{"compound": "CdAg2O4", "space_group": "I4_1/amd", "method": "r2SCAN", "E_f [eV/atom]": -0.35}
{"compound": "Hg3Mg2Se5", "space_group": "I-4m2", "method": "r2SCAN", "E_f [eV/atom]": -0.73}
{"compound": "Mg2IrO4", "space_group": "C2221", "method": "r2SCAN", "E_f [eV/atom]": -2.03}
{"compound": "double perovskite CoSr2TeO6", "method": "r2SCAN", "E_f [eV/atom]": -2.13}
{"compound": "CuHf4Ge4", "space_group": "Pnma", "method": "r2SCAN", "E_f [eV/atom]": -0.58}
{"compound": "Zn2Ge2As3P", "space_group": "C2", "method": "r2SCAN", "E_f [eV/atom]": -0.24}
{"compound": "MnBaO4", "space_group": "Pnma", "observed": "formation enthalpy = -282 kcal/mol", "method": "HSE06", "E_f [eV/atom]": -1.77}
{"compound": "AlRhFe6", "space_group": "P4/mmm", "method": "r2SCAN", "E_f [eV/atom]": -0.13}
{"compound": "Mg7CdZn16S24", "space_group": "Pm", "method": "r2SCANh", "E_f [eV/atom]": -1.20}
{"compound": "Pt2LuSi", "space_group": "Pnma", "method": "r2SCAN", "E_f [eV/atom]": -1.24}
{"compound": "Ba2Sb2O7", "space_group": "Cmcm", "method": "r2SCAN", "E_f [eV/atom]": -2.15}
{"compound": "Al2Ti5C3", "space_group": "R-3m", "method": "PBEsol", "E_f [eV/atom]": -0.80}